compound  space group  case  theory  remark  result
tungsten zirconium sulfide (WZrS4)  -  ultrathin sheet, -1% uniaxial strain in its plane, at right angles to a shortest lattice vector  PBE  -  WF 6.05 eV
Ga4TeSe2S  R3m, #160  -  LDA  -  lowest q = 0 optical phonon frequency ν_opt (minus sign if imaginary) 20.89 cm^-1
potassium aluminum hafnium oxide (KAlHf2O6)  Fm-3m, #225  -  MACE-MPA-0 (machine-learned potential)  -  Voigt–Reuss–Hill shear modulus 66.45 GPa; Young's modulus (Voigt–Reuss–Hill average) 172.7 GPa; second-order elastic constant C11 305.6 GPa; second-order elastic constant C12 62.77 GPa; second-order elastic constant C44 43.32 GPa; Poisson's ratio (Voigt–Reuss–Hill average) 0.300
WVO4  P-6m2  -  PBE+U  -  theoretical energy band gap 0.00 eV
W4SSe7  Cm, #8  -  r2SCAN+rVV10  -  cell volume per atom 20.4 A^3/atom
In2GaAs2Sb  P-3m1, #164  -2.4% biaxial strain in the (0001) plane, other dimensions held  MACE-MPA-0 (machine-learned potential)  -  lowest q = 0 optical phonon frequency ν_opt (minus sign if imaginary) 61.73 cm^-1
TeSe  P4/mmm, #123  -2.25% uniaxial strain along [110], other dimensions held  PBEsol  without LO-TO splitting  ω_max(Γ) 166 cm^-1
AsSbSTe2  -  sheet, +0.8% biaxial strain in its plane  LDA  -  average nearest-neighbor distance 2.775 Å; thickness d from the bottommost to the topmost atom 6.790 Å; shortest center-to-vertex distance in the Sb coordination polyhedron 2.662 Å; longest Sb–neighbour distance in the first coordination sphere 2.662 Å
MnInAl  Fmmm  -1.6% biaxial strain in the (010) plane  PBEsol  -  length of lattice vector a 5.443 Å; lattice parameter b 8.456 Å; unit cell dimension c 8.999 Å; mass density 6.310 g/cm^3; average nearest-neighbor distance 2.561 Å; shortest center-to-vertex distance in the In coordination polyhedron 2.645 Å
cesium silver bismuth bromide  Fm-3m, #225  -0.8% biaxial strain in the (001) plane  PBEsol  -  mass density 5.089 g/cm^3; average nearest-neighbor distance 2.984 Å; shortest center-to-vertex distance in the Cs coordination polyhedron 3.924 Å; longest Cs–neighbour distance in the first coordination sphere 3.952 Å; (001) out-of-plane strain 0.601 %
Ge5C3  P-43m  -  PBE  -  lowest q = 0 optical phonon frequency ν_opt (minus sign if imaginary) 138.6 cm^-1
tantalum nitride (Ta4N)  Pm-3m, #221  -  AM05  -  cell volume per atom 15.3 A^3/atom
In2O3  Pbca  +3% biaxial strain in the (001) plane  PET-MAD-S 1.6 (machine-learned potential)  -  energy relative to the unstrained structure 17.21 meV atom⁻¹; mean biaxial stress (tension positive) 7.082 GPa
Pd4Se3S5  R3, #146  +1.6% biaxial strain in the (0001) plane  r2SCAN  -  (0001) out-of-plane strain -1.629 %
BaSrHfPbO6  F-43m, #216  -  MACE-MPA-0 (machine-learned potential)  -  ΔHf -2.66 eV atom⁻¹
Hf2S3Se  Cm, #8  on the lattice of Mo2S3Se  PBE+D3(BJ)  -  average DOS within approximately ±0.2 eV of the Fermi level 0.355 states/eV per atom
silver indium aluminum oxide (Ag2InAlO4)  P-6m2, #187  -  PBE  -  electron band mass 0.40 m₀
intermetallic RuPtPdNi  Pmmm, #47  -  PET-OMat-S (machine-learned potential)  -  Voigt–Reuss–Hill shear modulus 88.64 GPa; Young's modulus (Voigt–Reuss–Hill average) 234.3 GPa; Poisson's ratio (Voigt–Reuss–Hill average) 0.322; polycrystalline longitudinal sound velocity 4.951 km/s; transverse sound velocity vt of the polycrystalline aggregate 2.539 km/s; Debye temperature from elastic constants 351.9 K
titanium vanadium silicide (TiVSi4)  F222, #22  +1% biaxial strain in the (100) plane  PET-OMAD-S (machine-learned potential)  -  cell volume per atom 13.3 A^3/atom
zinc iron nickel oxide (ZnFeNiO4)  Imma, #74  -  r2SCAN  -  average DOS within approximately ±0.4 eV of the Fermi level 0.375 states/eV per atom; spin polarization near EF -15.77 %; highest spin moment of any atom 2.618 μ_B
intermetallic Ag3Cu2AuSn2  R3m, #160  -  PBEsol  -  average DOS within approximately ±0.2 eV of the Fermi level 0.246 states/eV per atom
gallium aluminum nitride (Ga5AlN6)  R3, #146  -0.5% uniaxial strain along [0001]  r2SCAN+D3(BJ)  -  electron band mass 0.21 m₀
ScGe2SbTe5  P3m1, #156  -  rev-vdW-DF2  doubtful  electron band mass 0.25 m₀
cadmium mercury sulfide (Cd2HgS3)  I-4m2, #119  +2% biaxial strain in the (001) plane  r2SCAN  -  energy relative to the unstrained structure 2.527 meV atom⁻¹; mean biaxial stress (tension positive) 0.819 GPa